Calculated properties

* Mg2SnSiO6 in R3, +1.5% biaxial strain in the (0001) plane: DFT-PBE mean atomic volume 10.5 Å³ per atom